Simulation summary

Q: What does HSE06 give for tungsten at the hafnium position paired with a vacancy on the zirconium sublattice in HfZrO4 (HZO) [Pc] (polar orthorhombic phase, Hf and Zr in alternate (001) planes, charge -3, spin 1/2, about C1 symmetry, nucleus: Hf with 7 O at 1.98 to 2.36 Å, 3.74 Å from the atom with the most spin) (remark: hardly checked against measurements for such a metal; the isotropic part lacks core polarization)?
A: The isotropic ¹⁷⁷Hf hyperfine coupling a is 3.52 MHz and the axial ¹⁷⁷Hf hyperfine coupling b (A∥ = a + 2b) is 0.46 MHz.

Q: What does HSE06 give for magnesium at the hafnium position paired with nitrogen at the oxygen position in monoclinic hafnium oxide (charge 0, spin 1/2, on the O site with 3 Hf at a mean 2.08 Å, about C1 symmetry, nucleus: Hf with 6 O at 2.09 to 2.19 Å and 1 N at 2.21 Å, 2.21 Å from the atom with the most spin) (remark: the isotropic part lacks core polarization)?
A: The isotropic ¹⁷⁷Hf hyperfine coupling a is -24.4 MHz and the axial ¹⁷⁷Hf hyperfine coupling b (A∥ = a + 2b) is -0.89 MHz.

Q: What does PBEsol on HSE06 geometries give for phosphorus at the silicon position paired with yttrium at the hafnium position in tetragonal HfSiO4 (hafnium silicate) [I41/amd] (charge +1, spin 1/2, about Cs symmetry, nucleus: Hf with 8 O at 2.05 to 2.27 Å, 2.25 Å from the atom with the most spin) (remark: the isotropic part lacks core polarization)?
A: The isotropic ¹⁷⁷Hf hyperfine coupling a is -6.28 MHz and the axial ¹⁷⁷Hf hyperfine coupling b (A∥ = a + 2b) is -0.23 MHz.